MoO2F2 + CH3OH → Mo(OHCH2O)(OH)F2 (addition, gas phase) by PW6B95-D3(BJ)//ωB97X-D3(BJ) (remark: not checked against measurements) => reaction enthalpy at 298 K 47.0 kJ/mol
homogeneous gas reaction in which Ru(CO)3 oxidatively adds CH3CH2I to afford Ru(C2H5)I(CO)3 by r2SCAN-D4//ωB97X-D3(BJ) (remark: the same calculation in ωB97M-V missed its lab check on transition metals' reaction enthalpies) => reaction enthalpy at 298 K -220.5 kJ/mol
gas-phase reaction Rh(acac) + CH3OH → RhH(CH3O)(acac), acac: acetylacetonate by PBE0-D3(BJ)//ωB97X-D3(BJ) (remark: the same calculation in ωB97M-V missed its lab check on transition metals' reaction enthalpies; a ground state's spin is unsure) => reaction enthalpy at 298 K -103.3 kJ/mol
gas-phase reaction Si3H8 → SiH3SiHSiH3 + H by optB88-vdW//PBE0-D3(BJ) (remark: not checked against measurements) => reaction enthalpy at 298 K 354.9 kJ/mol
the gas-phase ligand exchange Al(CH3CH(CH3)O)(CH3)2 + Si2H6 → AlH(CH3)2 + CH3CH(CH3)OSiH2SiH3 by r2SCAN-D4//ωB97X-D3(BJ) (remark: not checked against measurements) => reaction enthalpy at 298 K 65.9 kJ/mol
protonolysis reaction Al(C2H5)3(g) + CH3OH(g) → Al(C2H5)2(CH3O)(g) + C2H6(g) by CCSD(T)//ωB97X-D3(BJ) => reaction enthalpy at 298 K -154.5 kJ/mol
gas-phase reaction Al(CH3CH(CH2)CH3)2(CH3) → Al(CH3CH(CH2)CH3)(CH3) + CH3CH(CH2)CH3 by r2SCAN-D4//PBE0-D3(BJ) (remark: not checked against measurements) => reaction enthalpy at 298 K 299.1 kJ/mol
the gas-phase reaction CH3I → CH3 + I by RPBE//PBE0-D3(BJ) => reaction enthalpy at 298 K 213.7 kJ/mol
the gas-phase reaction AlH2(NMe2) → AlH + HNMe2 by ωB97M(2)//PBE0-D3(BJ) (remark: not checked against measurements) => reaction enthalpy at 298 K 211.9 kJ/mol
gas-phase reaction Al(CH3CH(CH2)CH3)2Br → AlBr + CH3CH(CH3)CH2CH2CH(CH3)CH3 by CCSD(T)//PBE0-D3(BJ) (remark: not checked against measurements) => reaction enthalpy at 298 K 89.4 kJ/mol
gas-phase reaction YMe3 + H2O → YMe2(OH) + CH4 by r2SCAN-D4//PBE0-D3(BJ) (remark: not checked against measurements) => reaction enthalpy at 298 K -199.6 kJ/mol
gas-phase reaction TaH3Cp2 → TaH3Cp + Cp by r2SCAN-D4//PBE0-D3(BJ) (remark: not checked against measurements) => reaction enthalpy at 298 K 447.8 kJ/mol
WO2Cl2 + CH3OH → WO(CH3O)(OH)Cl2 (addition, gas phase) by r2SCAN-D4//ωB97X-D3(BJ) (remark: not checked against measurements) => reaction enthalpy at 298 K -76.8 kJ/mol
the gas-phase reaction SiCl3F → SiCl2F + Cl by RPBE//PBE0-D3(BJ) => reaction enthalpy at 298 K 419.4 kJ/mol
gas-phase reaction Co(acac)(CO)2 + NH3 → Co(NH2)(CO)2 + Hacac, acac: acetylacetonato by r2SCAN-D4//PBE0-D3(BJ) (remark: not checked against measurements; a ground state's spin is unsure) => reaction enthalpy at 298 K 135.7 kJ/mol
gas-phase reaction VO(OiPr)3 + NH3 → VO(NH2)(OiPr)2 + iPrOH by PBE0-D3(BJ) (remark: not checked against measurements) => reaction enthalpy at 298 K 57.3 kJ/mol, reaction entropy at 298 K and 1 bar 53 J/(mol K)